First-principles data

r2SCAN+SOC predicts that a SrSn₂Te₃(0 1 0) slab [C2/m, #12] (20.5 Å thick film) has an E_vac − E_CBM of 4.80 eV.

HSEsol+SOC predicts that a BiSO₃F(1 0 0) slab [P2₁/m, #11] (9.1 Å thick film) has an E_vac − E_CBM of 3.65 eV.

r2SCAN meta-GGA predicts that an ordered Cd₀.₂Zn₀.₈S₀.₈Se₀.₂(1 0 0) slab [I4̄m2, #119] (3.9 Å thick film) has an E_vac − E_CBM of 3.29 eV.

DFT (PBEsol) predicts that an ordered HgS₀.₄Te₀.₆(1 0 0) slab [I4̄m2, #119] (6.7 Å thick film) (remark: doubtful: the cell's symmetry or starting geometry may have kept it from a lower structure) has an E_vac − E_CBM of 4.62 eV.

DFT-LDA gives an InAlBP₃(112̄0) slab [P3m1, #156] (5.6 Å thick film) an E_vac − E_CBM of 4.57 eV.

DFT (PBEsol) gives the (100) surface of AgCd2AlO4 [I-42m] (10.1 Å film) an E_vac − E_CBM of 6.44 eV.

HSE06+D3 predicts that a sheet of SnPt2Se6 [P-31m] (1 layer) has an E_vac − E_CBM of 4.05 eV.

DFT (PBEsol) gives an ordered BaCd₀.₅Zn₀.₅OS(112̄0) slab [P3m1, #156] (4.1 Å thick film) an E_vac − E_CBM of 1.89 eV.

r2SCAN+D3(BJ) gives a Mg₃SnSe₄(1 0 0) slab [I4̄2m, #121] (15.4 Å thick film) an E_vac − E_CBM of 5.45 eV.

DFT-LDA gives a 2D form of SrHI an E_vac − E_CBM of 2.68 eV.

TASK gives the (11-20) surface of LiSrP [P-6m2] (6.4 Å film) an E_vac − E_CBM of 1.17 eV.

WC predicts that a Ca₂CdAsSb(1 0 0) slab [Cmc2₁, #36] (8.8 Å thick film) has an E_vac − E_CBM of 2.71 eV.